r2SCAN run on a-InGaZnO (In:Ga:Zn = 1:3:6), H atom (neighbours In at 1.90 Å (which has 4 O), In at 2.09 Å (5 O); nearest O at 2.54 and 2.65 Å) at an O vacancy holding two H (charge +2; as one H on metal and a hydroxyl; the missing O was bonded to 3 In and 1 Zn; nearest metals In at 2.2 Å, In at 2.4 Å, Zn at 2.5 Å, In at 3.1 Å and In at 3.2 Å) (remark: such values missed their lab check, which had only other elements; a learned potential made the glass) finished: ²H quadrupole coupling constant C_Q = 0.033 MHz, EFG asymmetry parameter η = 0.69
r2SCAN run on amorphous InGaZnO4 (cooled at 270 K/ps), H atom (neighbours Zn at 1.70 Å (which has 3 O), Zn at 1.73 Å (3 O), Zn at 2.21 Å (4 O); nearest O at 2.60 and 2.62 Å) at an O vacancy holding one H (charge -1; as H on metal; the missing O was bonded to 1 In, 1 Ga and 2 Zn; nearest metals Ga at 1.7 Å, Zn at 1.9 Å, In at 2.1 Å, Zn at 2.2 Å and Zn at 3.4 Å) (remark: such values missed their lab check, which had only other elements; a learned potential made the glass; metals trap two of the electrons, and in HSE06 such forms are almost never as stable as charge +1) finished: ²H quadrupole coupling constant C_Q = 0.062 MHz, EFG asymmetry parameter η = 0.05
r2SCAN run on amorphous indium zinc oxide with an atomic In:Zn ratio of 1:5, H atom (neighbours Zn at 1.63 Å (which has 3 O), In at 1.88 Å (5 O), Zn at 2.19 Å (4 O); nearest O at 2.56 and 2.62 Å) at interstitial H (charge -1; as H on metal; nearest metals Zn at 1.6 Å, In at 1.9 Å, Zn at 2.2 Å, Zn at 3.1 Å and In at 3.2 Å) (remark: such values missed their lab check, which had only other elements; a learned potential made the glass; usually not the lowest form at this charge; includes a lasting rearrangement of the glass) finished: ²H quadrupole coupling constant C_Q = 0.077 MHz, EFG asymmetry parameter η = 0.30
HSE06 on r2SCAN geometries run on amorphous indium zinc oxide with an atomic In:Zn ratio of 1:3, H atom (neighbours Zn at 1.64 Å (which has 3 O), In at 2.07 Å (5 O); nearest O at 2.49 and 2.58 Å) at an O vacancy holding one H (charge -1; as H on metal; the missing O was bonded to 2 In and 2 Zn; nearest metals Zn at 1.9 Å, In at 1.9 Å, Zn at 2.1 Å, In at 2.4 Å and Zn at 2.7 Å) (remark: such values missed their lab check, which had only other elements; a learned potential made the glass; it may ionize in a larger cell; metals trap two of the electrons, and in HSE06 such forms are almost never as stable as charge +1) finished: ²H quadrupole coupling constant C_Q = 0.070 MHz, EFG asymmetry parameter η = 0.07
r2SCAN run on amorphous indium gallium oxide with an atomic In:Ga ratio of 1:2, H atom (neighbours Ga at 1.68 Å (which has 3 O), Ga at 1.97 Å (4 O); nearest O at 2.64 and 2.72 Å) at an O vacancy holding two H (charge +2; as one H on metal and a hydroxyl; the missing O was bonded to 3 Ga; nearest metals Ga at 2.0 Å, Ga at 2.1 Å, Ga at 2.3 Å, Ga at 2.8 Å and Ga at 3.1 Å) (remark: such values missed their lab check, which had only other elements; a learned potential made the glass) finished: ²H quadrupole coupling constant C_Q = 0.060 MHz, EFG asymmetry parameter η = 0.18
HSE06 on r2SCAN geometries run on amorphous indium gallium oxide with an atomic In:Ga ratio of 3:1, H atom (neighbours In at 1.85 Å (which has 4 O), In at 2.27 Å (5 O), In at 2.28 Å (5 O); nearest O at 2.65 and 2.78 Å) at an O vacancy holding one H (charge +1; as H on metal; the missing O was bonded to 4 In; nearest metals In at 1.9 Å, In at 2.3 Å, In at 2.6 Å, In at 2.8 Å and In at 3.3 Å) (remark: such values missed their lab check, which had only other elements; a learned potential made the glass) finished: ²H quadrupole coupling constant C_Q = 0.035 MHz, EFG asymmetry parameter η = 0.32
r2SCAN run on amorphous In-Ga oxide (In:Ga = 1:1), H atom (neighbours In at 1.68 Å (which has 3 O); nearest O at 2.53 and 2.63 Å) at interstitial H (charge -1; as H on metal; nearest metals In at 1.7 Å, Ga at 2.7 Å, In at 2.8 Å, Ga at 2.8 Å and Ga at 3.4 Å) (remark: such values missed their lab check, which had only other elements; a learned potential made the glass; usually not the lowest form at this charge) finished: ²H quadrupole coupling constant C_Q = 0.076 MHz, EFG asymmetry parameter η = 0.01
HSE06 on r2SCAN geometries run on In2O3 in the amorphous state, H atom (of a hydroxyl; nearest O at 0.995 and 1.67 Å; its O has In at 2.17 Å (which has 5 O), In at 2.33 Å (6 O), In at 2.43 Å (5 O)) at interstitial H (charge -1; as a hydroxyl; nearest metals In at 2.5 Å, In at 2.6 Å, In at 2.8 Å, In at 2.8 Å and In at 3.0 Å) (remark: such values missed their lab check, which had only other elements; a learned potential made the glass; it may ionize in a larger cell; metals trap two of the electrons, and in HSE06 such forms are almost never as stable as charge +1; includes a lasting rearrangement of the glass) finished: ²H quadrupole coupling constant C_Q = 0.206 MHz, EFG asymmetry parameter η = 0.03
HSE06 on r2SCAN geometries run on a-InGaZnO (In:Ga:Zn = 2:3:1), H atom (neighbours Ga at 1.64 Å (which has 3 O), In at 2.11 Å (5 O); nearest O at 2.74 and 2.84 Å) at an O vacancy holding two H (charge +2; as one H on metal and a hydroxyl; the missing O was bonded to 1 In and 2 Ga; nearest metals Ga at 1.9 Å, In at 2.1 Å, Ga at 2.5 Å, In at 3.1 Å and Ga at 3.5 Å) (remark: such values missed their lab check, which had only other elements; a learned potential made the glass) finished: ²H quadrupole coupling constant C_Q = 0.072 MHz, EFG asymmetry parameter η = 0.11
LAK on r2SCAN geometries run on amorphous In-Zn oxide (In:Zn = 2:1), H atom (of a hydroxyl; nearest O at 0.982 and 1.99 Å; its O has Zn at 2.09 Å (which has 3 O), In at 2.33 Å (6 O), In at 2.35 Å (6 O)) at interstitial H (charge -1; as a hydroxyl; nearest metals Zn at 2.4 Å, Zn at 2.6 Å, In at 2.7 Å, In at 2.8 Å and In at 2.8 Å) (remark: such values missed their lab check, which had only other elements; a learned potential made the glass; it may ionize in a larger cell; metals trap two of the electrons, and in HSE06 such forms are almost never as stable as charge +1) finished: ²H quadrupole coupling constant C_Q = 0.243 MHz, EFG asymmetry parameter η = 0.03
r2SCAN run on a-InGaZnO (In:Ga:Zn = 5:1:6), H atom (neighbours Zn at 1.68 Å (which has 3 O), In at 1.87 Å (4 O), Zn at 2.23 Å (4 O); nearest O at 2.57 and 2.62 Å) at interstitial H (charge -1; as H on metal; nearest metals Zn at 1.7 Å, In at 1.9 Å, Zn at 2.2 Å, Zn at 3.3 Å and In at 3.5 Å) (remark: such values missed their lab check, which had only other elements; a learned potential made the glass; usually not the lowest form at this charge) finished: ²H quadrupole coupling constant C_Q = 0.062 MHz, EFG asymmetry parameter η = 0.37
r2SCAN run on amorphous gallium zinc oxide with an atomic Ga:Zn ratio of 1:2, H atom (neighbours Ga at 1.55 Å (which has 3 O), Zn at 1.89 Å (3 O); nearest O at 2.32 and 2.70 Å; H at 2.15 Å) at an O vacancy holding two H (charge 0; as two H on metals; the missing O was bonded to 2 Ga and 1 Zn; nearest metals Zn at 1.7 Å, Ga at 2.3 Å, Ga at 2.3 Å, Zn at 3.4 Å and Ga at 3.4 Å) (remark: such values missed their lab check, which had only other elements; a learned potential made the glass) finished: ²H quadrupole coupling constant C_Q = 0.080 MHz, EFG asymmetry parameter η = 0.28
LAK on r2SCAN geometries run on a-InGaZnO (In:Ga:Zn = 3:2:1), H atom (of a hydroxyl; nearest O at 0.972 and 2.03 Å; its O has In at 2.23 Å (which has 6 O), In at 2.27 Å (6 O), In at 2.27 Å (6 O)) at interstitial H (charge -1; as a hydroxyl; nearest metals In at 2.6 Å, In at 2.6 Å, Ga at 2.7 Å, In at 2.7 Å and Ga at 3.0 Å) (remark: such values missed their lab check, which had only other elements; a learned potential made the glass; it may ionize in a larger cell; metals trap two of the electrons, and in HSE06 such forms are almost never as stable as charge +1) finished: ²H quadrupole coupling constant C_Q = 0.275 MHz, EFG asymmetry parameter η = 0.05